{"formula": "clean Mo(110)", "case": "reaction Ru(EtCp)(NC4H4) → Ru(EtCp)* + NC4H4* (Ru(EtCp)(NC4H4) = (ethylcyclopentadienyl)(pyrrolyl)ruthenium), surface cell area 1.12 nm²", "xc": "RPBE//r2SCAN+rVV10", "remark": "not checked against measurements", "energy change from isolated reactants to adsorbed products, surface annealed [eV]": -2.04}
{"formula": "surface reaction CH3C(C)O_ads → CH2C(C)O_ads + H_ads on single-crystal Ru(10-15)", "xc": "r2SCAN+rVV10//rev-vdW-DF2", "remark": "not checked against measurements", "energy change of the surface reaction, each species adsorbed on its own [eV]": -0.41}